First-principles data

## WMoRuCo [Pmm2]
vdW-DF-cx results
remark: doubtful: it includes the strain energy of another functional's geometry
E$_{form}$: 0.07 eV/atom